DFT results

* glassy ZrF<sub>4</sub>, ligand transfer F* + Si(CH3)4 → CH3* + SiF(CH3)3, which hands CH3 to a top Zr atom (originally bonded to 6 F), 1.39 nm² cell: transition-state theory on ωB97M-V//r2SCAN+rVV10 (remark: r2SCAN+rVV10 missed its lab check on barriers; one site of one small amorphous model) log10 of the rate constant of crossing the barrier in s⁻¹ (from the adsorbed state, 150 °C) -6.9, log10 of the rate constant of crossing the barrier in s⁻¹ (from the adsorbed state, 250 °C) -3.4, log10 of the rate constant of crossing the barrier in s⁻¹ (from the adsorbed state, 350 °C) -1.0
* hydroxylated monoclinic HfO2(-111), with 2.3 terminal OH and 2.3 bridging OH per nm², reaction O-H* + CoCp(CO)2 → O-Co(CO)2* + CpH (first ligand exchange), 1.31 nm² cell: transition-state theory on HSE06-D3(BJ)//r2SCAN+rVV10 (remark: r2SCAN+rVV10 missed its lab check on barriers; a spin crossing wasn't calculated; its electronic state is in doubt; the barrier may be largely the molecule's release from another site; the products lie above the transition state; this method's largest rise lies between other states) log10 of the rate constant of crossing the barrier in s⁻¹ (from the adsorbed state, 100 °C) -1.3, log10 of the rate constant of crossing the barrier in s⁻¹ (from the adsorbed state, 200 °C) 1.8, log10 of the rate constant of crossing the barrier in s⁻¹ (from the adsorbed state, 300 °C) 3.9, log10 of the rate constant of crossing the barrier in s⁻¹ (from the adsorbed state, 400 °C) 5.3
* OH-terminated α-cristobalite SiO<sub>2</sub>(101), 4.9 single SiOH/nm², reaction O-Co(C5H5)* + H2S → O-Co(SH)* + CpH (co-reactant's ligand exchange; following O-H* + CoCp2 → O-Co(C5H5)* + CpH; the grafted Co is bonded to one O and one OH of the surface), 1.63 nm² cell: transition-state theory on RPBE//r2SCAN+rVV10 (remark: r2SCAN+rVV10 missed its lab check on barriers; a higher saddle may lie on the way; a spin crossing wasn't calculated; the products lie above the transition state; the reference surface isn't in its lowest form) log10 of the rate constant of crossing the barrier in s⁻¹ (from the adsorbed state, 100 °C) 5.2, log10 of the rate constant of crossing the barrier in s⁻¹ (from the adsorbed state, 200 °C) 6.8, log10 of the rate constant of crossing the barrier in s⁻¹ (from the adsorbed state, 300 °C) 7.8, log10 of the rate constant of crossing the barrier in s⁻¹ (from the adsorbed state, 400 °C) 8.5
* otherwise H-terminated AlN(0001), reaction Ga(C2H5)3(g) + NH2* → NH(Ga(C2H5)2)* + C2H6(g) (exchange with a surface group; the two bonds swap partners) at a surface Al atom, H on three top atoms in four, a neighbouring Al bears H, 1.00 nm² cell: transition-state theory on HSE06-D3(BJ)//r2SCAN+rVV10 (remark: not checked against measurements; a higher saddle may lie on the way; a lower path may exist; the saddle covers only a later part of the step; the saddle may be that of another motion; the surface rearranged as it relaxed) log10 of the rate constant of crossing the barrier in s⁻¹ (from an intermediate, 1100 °C) 8.8, log10 of the rate constant of crossing the barrier in s⁻¹ (from an intermediate, 1350 °C) 9.5, log10 of the rate constant of crossing the barrier in s⁻¹ (from an intermediate, 1600 °C) 10.0
* Si(100)-(2×1), with one H on each dimer atom, reaction Si-H* + LaCp3 → Si-La(C5H5)2* + CpH (ligand exchange on a hydrogen-ended surface), 1.18 nm² cell: transition-state theory on HSE06-D3(BJ)//r2SCAN+rVV10 with a ωB97M-V cluster correction (remark: not checked against measurements; the products lie above the transition state) log10 of the rate constant of crossing the barrier in s⁻¹ (from the adsorbed state, 100 °C) -9.3, log10 of the rate constant of crossing the barrier in s⁻¹ (from the adsorbed state, 200 °C) -5.1, log10 of the rate constant of crossing the barrier in s⁻¹ (from the adsorbed state, 300 °C) -2.3, log10 of the rate constant of crossing the barrier in s⁻¹ (from the adsorbed state, 400 °C) -0.3
* β-Si3N4(0001) with 6.0 NH2 and 6.0 NH per nm², etch step (*N)2(*NH)SiF + HF(g) → (*N)2SiF2···*NH2 (HF adding across the Si-N back bond (to *NH); biaxially strained by +4%), 1.62 nm² cell: transition-state theory on rev-vdW-DF2//r2SCAN+rVV10 (remark: r2SCAN+rVV10 missed its lab check on barriers; a higher saddle may lie on the way) log10 of the rate constant of crossing the barrier in s⁻¹ (from the adsorbed state, 25 °C) -9.5, log10 of the rate constant of crossing the barrier in s⁻¹ (from the adsorbed state, 250 °C) -0.1, log10 of the rate constant of crossing the barrier in s⁻¹ (from the adsorbed state, 600 °C) 4.9
* hydrogen-terminated Si(001)-2×1 surface with SB steps in the rebonded configuration, reaction H* + H* → H2(g) (recombinative desorption) at the two atoms of the upper terrace's last dimer (Si-H and Ge-H), 4.73 nm² cell: transition-state theory on HSE06-D3(BJ)//r2SCAN+rVV10 with a ωB97M-V cluster correction (remark: r2SCAN+rVV10 missed its lab check on barriers) log10 of the rate constant of crossing the barrier in s⁻¹ (400 °C) -4.3, log10 of the rate constant of crossing the barrier in s⁻¹ (600 °C) -0.2, log10 of the rate constant of crossing the barrier in s⁻¹ (800 °C) 2.4, log10 of the rate constant of crossing the barrier in s⁻¹ (1000 °C) 4.2
* otherwise H-passivated Ge(001)-2×1 surface, reaction PHC(CH3)3* → PH2* + CH2C(CH3)2(g) (β-hydride elimination; the group's β H atom goes to the P atom that bore the alkyl) at the two atoms of one dimer (Ge-PHC(CH3)3 and Ge-H), 2.56 nm² cell: transition-state theory on RPBE//r2SCAN+rVV10 (remark: not checked against measurements; a lower path may exist; its electronic state is in doubt) log10 of the rate constant of crossing the barrier in s⁻¹ (300 °C) -2.6, log10 of the rate constant of crossing the barrier in s⁻¹ (400 °C) 0.0, log10 of the rate constant of crossing the barrier in s⁻¹ (500 °C) 2.0
* hydroxylated rutile SnO<sub>2</sub>(110) with 4.7 on-top OH and 4.7 bridging OH per square nanometre, reaction OH* + EtOH → OEt* + H2O (surface group's replacement), 1.29 nm² cell: transition-state theory on r2SCAN+rVV10 (remark: not checked against measurements; a lower path may exist; sensitive to the slab's thickness) log10 of the rate constant of crossing the barrier in s⁻¹ (from the adsorbed state, 100 °C) 0.1, log10 of the rate constant of crossing the barrier in s⁻¹ (from the adsorbed state, 200 °C) 2.9, log10 of the rate constant of crossing the barrier in s⁻¹ (from the adsorbed state, 300 °C) 4.7, log10 of the rate constant of crossing the barrier in s⁻¹ (from the adsorbed state, 400 °C) 5.9
* bare TiN(100), reaction SiCl4 → SiCl3* + Cl* (dissociative adsorption), 1.16 nm² cell: transition-state theory on r2SCAN+rVV10 (remark: this method missed its lab check on barriers) log10 of the rate constant of crossing the barrier in s⁻¹ (from the adsorbed state, 100 °C) 11.1, log10 of the rate constant of crossing the barrier in s⁻¹ (from the adsorbed state, 200 °C) 11.8
* TaN(0001) (θ phase), NH-terminated with every next-layer N site filled by NH, reaction N-TaCl4* + NH2 → N-TaCl3(NH2)* + Cl (ligand's substitution by a radical; following N-H* + TaCl5 → N-TaCl4* + HCl; the grafted Ta is bonded to one N of the surface), 0.89 nm² cell: transition-state theory on r2SCAN+rVV10 (remark: not checked against measurements; its electronic state is in doubt; the products lie above the transition state) log10 of the rate constant of crossing the barrier in s⁻¹ (from the adsorbed state, 100 °C) 7.3, log10 of the rate constant of crossing the barrier in s⁻¹ (from the adsorbed state, 200 °C) 8.4, log10 of the rate constant of crossing the barrier in s⁻¹ (from the adsorbed state, 300 °C) 9.1, log10 of the rate constant of crossing the barrier in s⁻¹ (from the adsorbed state, 400 °C) 9.6
* clean (-111) face of m-ZrO<sub>2</sub>, reaction AlMe2(OiPr) → AlMe(OiPr)* + Me* (dissociative adsorption), 1.33 nm² cell: transition-state theory on HSE06-D3(BJ)//r2SCAN+rVV10 (remark: r2SCAN+rVV10 missed its lab check on barriers) log10 of the rate constant of crossing the barrier in s⁻¹ (from the adsorbed state, 100 °C) 4.6, log10 of the rate constant of crossing the barrier in s⁻¹ (from the adsorbed state, 200 °C) 6.3, log10 of the rate constant of crossing the barrier in s⁻¹ (from the adsorbed state, 300 °C) 7.4, log10 of the rate constant of crossing the barrier in s⁻¹ (from the adsorbed state, 400 °C) 8.2
* LaF<sub>3</sub>(0001), ligand transfer F* + BCl3 → Cl* + BFCl2, which hands Cl to a top La atom (originally bonded to 9 F; already with 1 Cl in place of as many F), 1.33 nm² cell: transition-state theory on HSE06-D3(BJ)//r2SCAN+rVV10 (remark: r2SCAN+rVV10 missed its lab check on barriers; a lower path may exist; other bonds change too) log10 of the rate constant of crossing the barrier in s⁻¹ (from the adsorbed state, 150 °C) 6.0, log10 of the rate constant of crossing the barrier in s⁻¹ (from the adsorbed state, 250 °C) 7.3, log10 of the rate constant of crossing the barrier in s⁻¹ (from the adsorbed state, 350 °C) 8.2
* Mo(110) with 3.6 Cl per nm² on its terrace, etch step *MoCl + *Cl → MoCl2(g) (the Mo is an adatom, and takes Cl from the terrace), 1.12 nm² cell: transition-state theory on rev-vdW-DF2//r2SCAN+rVV10 (remark: not checked against measurements; a higher saddle may lie on the way; the products lie above the transition state) log10 of the rate constant of crossing the barrier in s⁻¹ (25 °C) 8.1, log10 of the rate constant of crossing the barrier in s⁻¹ (250 °C) 10.2, log10 of the rate constant of crossing the barrier in s⁻¹ (600 °C) 11.3
* YF<sub>3</sub>(010), ligand transfer F* + AlCl(CH3)2 → Cl* + AlF(CH3)2, which hands Cl to a top Y atom (originally bonded to 8 F), 1.66 nm² cell: transition-state theory on rev-vdW-DF2//r2SCAN+rVV10 (remark: r2SCAN+rVV10 missed its lab check on barriers; a higher saddle may lie on the way; a lower path may exist; the products lie above the transition state) log10 of the rate constant of crossing the barrier in s⁻¹ (from the adsorbed state, 150 °C) 8.5, log10 of the rate constant of crossing the barrier in s⁻¹ (from the adsorbed state, 250 °C) 9.3, log10 of the rate constant of crossing the barrier in s⁻¹ (from the adsorbed state, 350 °C) 9.8
* MgF<sub>2</sub>(110), ligand transfer F* + SnCl4 → Cl* + SnFCl3, which hands Cl to a top Mg atom (originally bonded to 5 F), 1.58 nm² cell: transition-state theory on r2SCAN+rVV10 (remark: this method missed its lab check on barriers; a higher saddle may lie on the way; a lower path may exist; the products lie above the transition state; the saddle may be that of another motion) log10 of the rate constant of crossing the barrier in s⁻¹ (from the adsorbed state, 150 °C) 3.9, log10 of the rate constant of crossing the barrier in s⁻¹ (from the adsorbed state, 250 °C) 5.5, log10 of the rate constant of crossing the barrier in s⁻¹ (from the adsorbed state, 350 °C) 6.6